Calculated properties

formula  space group  case  method  remark  result
ordered GaTe0.5Se0.5  P3m1, no. 156  -  r²SCAN+D3(BJ)  -  CBM effective mass 0.12 m0
ordered Sc0.75Ga0.25N  P4/mmm, no. 123  neutral gallium vacancy (V(Ga)), 32-atom host supercell, chemical potentials taken from the elemental phases  GGA-PBEsol  -  defect formation energy 4.72 eV
(001) Ti2Pd3 surface  Cmcm, no. 63  4.6 Å thick film  r²SCAN  -  workfunction 4.37 eV
TiNiSi  F-43m  -  GGA-PBE  -  CBM effective mass 0.89 m0
(001) Al2Cu surface  P2/m, no. 10  19.7 Å thick film  r²SCAN  -  workfunction 4.34 eV
(001) NiFe surface  Pmma, no. 51  17.2 Å thick film  GGA-PBEsol  -  workfunction 4.62 eV
ordered Li0.5Na0.5AgO  C2/c, no. 15  lead-on-lithium substitution (Pb(Li)), 1 out of 4  RPBE  doubtful: it includes the strain energy of another functional's geometry  ΔE_sub 2.48 eV
SnBiSbTe4  -  atomically thin sheet  HSEsol  doubtful  electron affinity χ 4.43 eV